{"formula": "a-SiO₂ (4.1 OH/nm²)", "case": "reaction OH* + nPrCOOH → C4H7O2* + H2O (nPrCOOH = butanoic acid), 1.45 nm² supercell, gas pressure 10 Pa", "xc": "transition-state theory on rev-vdW-DF2//r2SCAN+rVV10", "remark": "not checked against measurements; one patch of a glass that a learned potential made; the slab has a lower form", "Arrhenius activation energy for product desorption into the gas phase at 250 °C [eV]": 0.52, "log10 of the desorption rate constant of the gaseous product in s⁻¹ at 250 °C": 10.6}